Within r2SCAN, ordered ZnSn₀.₅Si₀.₅As₂ (space group No. 121) is found to have a density of states effective mass for electrons of 0.28 m₀, a N_c at 300 K of 3.8e+18 per cm³, a CB1–CB2 separation of 0.73 eV, a hole effective mass of 0.33 m₀, a valence band DOS mass of 0.84 m₀ and a N_v at 300 K of 1.9e+19 per cm³.
Within r²SCAN+rVV10, AuRbSe₂ (space group No. 127) is found to have a density of states effective mass for electrons of 3.1 m₀, a N_c at 300 K of 1.4e+20 per cm³, a CB1–CB2 separation of 0.00 eV, a hole effective mass of 2.7 m₀, a valence band DOS mass of 3.5 m₀ and a N_v at 300 K of 1.6e+20 per cm³.
ClCs₆F₂H₃ (space group No. 12) was studied in r²SCAN+rVV10, where its density of states effective mass for electrons equals 0.66 m₀, its N_c at 300 K equals 1.3e+19 per cm³, its CB1–CB2 separation equals 0.10 eV, its hole effective mass equals 16 m₀, its valence band DOS mass equals 14 m₀ and its N_v at 300 K equals 1.3e+21 per cm³.
Within r²SCAN+rVV10, C13H13FN2OS (space group P-1) is found to have a density of states effective mass for electrons of 12 m₀, a N_c at 300 K of 1e+21 per cm³, a CB1–CB2 separation of 0.03 eV, a hole effective mass of 6.8 m₀, a valence band DOS mass of 8.0 m₀ and a N_v at 300 K of 5.7e+20 per cm³.